Simulation summary

[DFT-HSE06] TiNbCN (I41md): theoretical energy band gap = 0.00 eV